Computed values

- orthorhombic CsUTiTe₅ (cesium uranium titanium telluride) (Pmma, No. 51): LDA magnetic moment per atom 0.21 μB per atom
- tetragonal BaCrS₂ (barium chromium sulfide) (P4/nmm, No. 129), (100)-oriented surface, film 6.8 angstroms in thickness: HISS magnetic moment per atom 1.00 μB per atom